Formula; Symmetry; Functional; Shear modulus μ [GPa]; Tensile modulus [GPa]
BiSb2S3; P-3m1; r²SCAN+rVV10; 20; 51
cubic In5CdS8; F-43m, no. 216; r²SCAN; 15; 43